DFT results

| Compound | Space group | Case | Functional | Remark | Result |
|---|---|---|---|---|---|
| fluorite-type PtIn2 | - | (001)-oriented single crystal, current direction [110], completely diffuse boundary scattering at the surfaces | r2SCAN + a Boltzmann size-effect model | not checked against measurements; its bulk resistivity comes from a calculation that missed its lab check | square-wire resistivity at 295 K and 5 nm linewidth 26.0 μΩ cm; square-wire resistivity at 295 K and 10 nm linewidth 15.6 μΩ cm; square-wire resistivity at 295 K and 20 nm linewidth 10.4 μΩ cm |
| amorphous Si2N2O terminated with 1.7 NH2, 3.4 OH and 3.4 NH groups per nm² | - | etch step (*NH)2(*O)SiF + HF(g) → (*NH)(*O)SiF2 + *NH2 (HF breaking the Si-N back bond), starting coordination of the Si site: 1 F at 1.59 Å + 1 O at 1.64 Å + 2 N at 1.69, 1.71 Å, scissile bond 1.71 Å, A_cell = 1.18 nm² | r2SCAN+rVV10 | its edge-sharing tetrahedra may be unusually reactive; one patch of a glass that a learned potential made; one site of one small amorphous model; the surface is metastable, as it has a lower form | zero-point vibrational energy (ZPVE) contribution to the reaction energy from isolated reactants to product 0.11 eV |
| ZrF4 adsorbed on Si-terminated ZrSi2(021) (axes c < a < b) | - | - | optB88-vdW//rev-vdW-DF2 | the same calculation in rev-vdW-DF2 missed its lab check | chemisorption or physisorption energy (negative if bound) -1.26 eV; reaction energy of formation from solid zirconium, gaseous HF and gaseous H2 -7.97 eV |
| a-InGaZnO (In:Ga:Zn = 3:1:1) | - | O atom (neighbours In at 2.06 Å (which has 7 O), In at 2.09 Å (6 O), In at 2.15 Å (5 O)), quenched, defect-free, sample ID 1, 1 eV broadening applied, energy calibrant: measured ZnO peak | LAK with a full core hole on r2SCAN geometries | such values missed their lab check; a learned potential made the glass | O K-edge absorption threshold (taken at a cross-section of 0.25 Mb) 531.01 eV; normalized first moment of the O K-edge XAS spectrum over 528–548 eV 538.30 eV; energy of the 1st of 3 peaks in the oxygen K-edge X-ray absorption spectrum 532.9 eV; hν at the 2nd of 3 O K-edge absorption maxima 537.8 eV; O K-edge XANES peak position (peak 3 of 3) 540.6 eV |
| H substituting for O at the 180° domain wall on (010) in ferroelectric orthorhombic (Pca2_1) Hf0.5Zr0.5O2 | - | with the tetragonal pattern reversed and the polar layers in register, which is locally Pbca, cations ordered in planes that alternate along c, charge +1, defect at (0.25, 0.25, 0.25) of the non-polar parent's cell, 4-fold O site, one defect per 53 Å² of wall | r2SCAN+rVV10 | not checked against measurements; uncorrected for its images' field, which can attract the wall | Eb to the domain wall (positive if attractive) -0.005 eV; absolute value of the defect energy difference between the two domains 0.004 eV |
| B1-phase AlN with Lu occupying 41.7% of cation sites | - | zero pressure, one Al28Lu20N48 SQS | r2SCAN+rVV10 | not checked against measurements | lattice parameter a 4.405 Å |
| dissociation of adsorbed BH into adsorbed B and H on Rh(111) with 13.9 preadsorbed F atoms per nm² | - | supercell area of 1.01 nm² | optB88-vdW//rev-vdW-DF2 | the same calculation in rev-vdW-DF2 missed its lab check on clean surfaces' barriers; only an estimate, as no saddle converged | ΔEa,app (covered − clean), with gas-phase reference states 2.68 eV |
| gas-phase reaction AsF3 + H2O → AsF2(OH) + HF | - | - | r2SCAN-D4//PBE0-D3(BJ) | not checked against measurements | reaction enthalpy ΔHr at T = 298 K 20.3 kJ/mol |
| OH adsorbed on fluorinated bixbyite In2O3(111), with 3.4 bridging F per nm² | - | coverage 0.56 per nm², intact | ωB97M-V//r2SCAN+rVV10 | not checked against measurements | E_slab+ads − E_slab − E_ads,free -0.92 eV |
| amorphous SiO2 with 4.1 OH per nm² | - | pentakis(dimethylamido)tantalum adsorbed, 1.45 nm² cell | rev-vdW-DF2//r2SCAN+rVV10 | not checked against measurements; one patch of a glass that a learned potential made; the slab has a lower form | energy change on adsorption of the intact molecule (negative if bound) -1.12 eV |
| monoclinic HfO2 | - | molybdenum-for-hafnium substitution (Mo_Hf), minimum-energy configuration at every charge state | HSE | the supercell may bias an open shell's anisotropy; not checked against measurements | lowest diagonal component of the elastic dipole tensor in its principal axes, for charge state +1 and a Fermi level at the valence band edge (positive if it swells the crystal) -10.3 eV; middle of the three eigenvalues of the elastic dipole P, charge state q = +1, Fermi level pinned at the VBM, P > 0 for expansion -5.8 eV; maximum principal elastic dipole, charge +1, EF − E_VBM = 0 (positive for expansion) -3.2 eV |
| Pca2₁ HfO2 with 6.25% Ca on cation sites, compensated by vacancies on 3.12% of O sites | - | at zero stress, one Hf30Ca2O62 SQS realization, spatially uniform switching, roles of polar and spacer layers exchanged | GGA-PBEsol | the same calculation in r2SCAN+rVV10 missed its lab check; real films switch at far lower fields | homogeneous-switching coercive field from the path's steepest slope, forward 10.5 MV/cm; intrinsic switching field from the maximum slope of the energy path, backward 5.1 MV/cm |
| gaseous ZrF⁻ | - | triplet, anion of: zirconium monofluoride | ωB97X-D3(BJ) | - | R_Zr–F 1.956 Å |
| monoclinic HfO2(010) between TiN(001) electrodes with 7.5 more O per nm² | - | O atom (bonded to 1 Ti at 1.93 Å and 2 Hf at 2.04 to 2.08 Å; 2.1 Å into the monoclinic HfO2(010) from the electrode's outer plane) in a stack | LAK ΔSCF on r2SCAN geometries | atoms' shifts narrowly missed their lab check; one small model of the interface; the shift's zero is unsure by a few tenths of an eV | EB − ⟨EB⟩ for O 1s (average taken in monoclinic HfO2(010), 3–5.5 Å from the metal) -0.72 eV |
| Al3Sc | Pm-3m, #221 | vacancy-mediated manganese diffusion, occupying the Al lattice site, associated with a missing Al atom | PBEsol on r2SCAN geometries | not checked against measurements | binding energy of the solute–vacancy pair (positive values mean binding) -0.07 eV |
| reaction TaCp(CO)4(g) + 3/2 [AlCl3]2(g) + 5 H2(g) → Al3Ta(s) + CpH(g) + 4 CO(g) + 9 HCl(g) | - | - | ωB97M-V with measured sublimation enthalpies and rev-vdW-DF2's formation energy of the solid | this method missed its lab check | reaction enthalpy at 298 K 12.27 eV |
| NH3* + F* → NH2* + HF* on Mo(110) (10.7 F/nm² precoverage) | - | supercell area of 1.12 nm² | rev-vdW-DF2 | this method missed its lab check on clean surfaces' barriers; the layer has a lower arrangement that the search missed; the layer rearranges into a higher form than its reference, and a lower one may exist | ΔEa,app (covered − clean), with gas-phase reference states 0.20 eV |
| the gas-phase ion-pair formation e⁻ + RhCp(CO)(SMe2) → RhCp(CO)⁻ + Me2S⁺ + e⁻ | - | - | B2GP-PLYP-D3(BJ)//ωB97X-D3(BJ) | not checked against measurements | thermochemical threshold Eth(0 K) 8.86 eV |
| initially bare Ag(111), after adsorbing 13.9 Cl per nm² | - | 0.86 nm² cell | r2SCAN+rVV10 | a rebuilt layer, which a real surface needn't reach | pre-modification mean Bader charge of surface Ag that becomes bonded to 1 added Cl 0.02 e; post-modification mean Bader charge of surface Ag bound to 1 added Cl 0.13 e; mean Ag–Ag back-bond length before modification, for back bonds that stay intact, surface Ag bonded to 1 of the added Cl 2.880 Å; dbb(Ag–Ag), mean over intact back bonds, after modification, surface Ag bonded to 1 added Cl 2.884 Å |
| F-43m InAs containing 5.6×10²⁰ cm⁻³ of Ge_As defects (3.12% of As sites) | - | regular array of uncharged dopant atoms, r2SCAN+rVV10-optimized cell of the undoped host, spin-orbit effects omitted | LAK on r2SCAN geometries | not checked against measurements | Fermi-surface band velocity as a fraction of the undoped band's, corrected for folding by the dopant superlattice 1.01; spectral weight of the unfolded band at the Fermi surface 82 %; Ge band character at EF 9.1 %; contribution of the replaced host atom to the band at the Fermi surface before doping 2.3 % |
| a-InGaZnO4 at a low density of 5.24 g/cm³ | - | O atom (bonded to 1 In, 1 Ga and 1 Zn at 1.84 to 2.12 Å), quenched structure 1, no defects | HSE06 on r2SCAN geometries | such values missed their lab check; a learned potential made the glass; the sign means little, as η is near 1 | nuclear quadrupole coupling constant C_Q of ¹⁷O 4.33 MHz |
| 4H-SiC | P63mc, #186 | magnesium-for-carbon substitution (Mg_C), 4H, C k site, charge state +2, 2 unpaired electrons, off-site Mg, free-carrier scattering neglected, defect concentration 1×10²⁰ cm⁻³, directionally averaged | r2SCAN + T-matrix and Boltzmann transport | this method missed its lab check on dopants that give free carriers; the defect's scattering is probably a little low; leaves out scattering by the defect's spin or reorientation; may not be converged in the phonon mesh | phonon thermal conductivity at 300 K with defect-induced force-constant changes but no mass difference 158 W m⁻¹ K⁻¹ |
| Pca2₁ ZrO2 with 3.12% Be on cation sites, compensated by vacancies on 1.56% of O sites | - | film orientation (111), +2% biaxial strain, Zr31BeO63 simulation cell, one quasi-random structure | r2SCAN+rVV10 | - | average effective coordination number of Be 3.0; mean interatomic distance from Be to its bonded neighbors 1.560 Å; average effective coordination number of Zr 6.5; mean interatomic distance from Zr to its bonded neighbors 2.144 Å; average effective coordination number of O 3.2; mean interatomic distance from O to its bonded neighbors 2.119 Å |
| ceria (CeO2) | Fm-3m | Si on O's site | r²SCAN | - | shortest Si–O bond length, q = +6 1.64 Å; displacement of Si from the lattice site in charge state +6 2.13 Å |
| the gas-phase oxidative addition Ir(acac)(CO)2 + CH4 → IrH(acac)(CH3)(CO)2 | - | acac: acetylacetonate | PW6B95-D3(BJ)//ωB97X-D3(BJ) | the same calculation in ωB97M-V missed its lab check on activation energies | enthalpy of activation at 298 K (singlet pathway, from separated reactants) 178.4 kJ/mol |
| gas-phase bond fission of SnH2Br yielding SnHBr + H | - | - | B2GP-PLYP-D3(BJ)//ωB97X-D3(BJ) | not checked against measurements | 0 K bond dissociation energy 1.47 eV |
| Si(100)-(2×1)-H phase with all dimers doubly occupied as H–Si–Si–H | - | band of the C-C stretch of CH3 bonded to C (mixed with the wag of CH2 bonded to C and Si; one mode per cell) at the reacting site after the step Si-H* + Si(nPr)Cl3 → Si-Si(nPr)Cl2* + HCl, 1.2 nm² surface cell | rev-vdW-DF2 | the product may have lower forms | avg. bond length (stretching bonds) 1.529 Å |
| SiBr3Cl(ads) on NbSi2(10-12) with Si termination | - | - | r2SCAN+rVV10//rev-vdW-DF2 | the same calculation in rev-vdW-DF2 missed its lab check on binding energies | free energy of adsorption with harmonic vibrational contributions at 200 °C and 10 Pa 0.80 eV; free energy of adsorption with harmonic vibrational contributions at 300 °C and 10 Pa 1.06 eV; free energy of adsorption with harmonic vibrational contributions at 400 °C and 10 Pa 1.32 eV |
| isolated neutral O–Ar atom pair | - | lowest electronic state found, relative to the separated-atom limit | scalar-relativistic MP2 | not checked against measurements | energy relative to the separated atoms at R = 2.4 Å 0.228 eV; energy relative to the separated atoms at R = 2.6 Å 0.089 eV; energy relative to the separated atoms at R = 2.8 Å 0.027 eV |
| Ru(acac)3(ad) → Ru(acac)2(ad) + acac(ad) at the ruthenium (10-15) surface | - | acac: acetylacetonate | r2SCAN+rVV10//rev-vdW-DF2 | the same calculation in rev-vdW-DF2 missed its lab check; the barrier may be too low, as DFT didn't follow the whole path; the barrier may be far too high, as the path may not begin at the reactant's lowest pose | transition-state energy relative to the adsorbed reactant 0.67 eV; transition-state energy relative to the gas-phase reactant -5.76 eV |
| gas-phase ion-pair formation e⁻ + HfBr(NMe2) → HfBr⁺ + NMe2⁻ + e⁻ | - | - | ωB97M-V//ωB97X-D3(BJ) | not checked against measurements; the spin-orbit correction may lower a closed shell slightly too much; spin-contaminated | thermochemical threshold Eth(0 K) 10.52 eV |
| α-Al2O3 | R-3c | Ga on Al's site next to interstitial H, charge +1, atom: Ga with 6 O at 1.86 to 2.28 Å, part of the defect | HSE06 ΔSCF on r2SCAN geometries | such values missed their lab check, which had only other elements | Ga 2p core-level binding energy shift relative to substitutional Ga on the Al site in charge state 0 0.70 eV |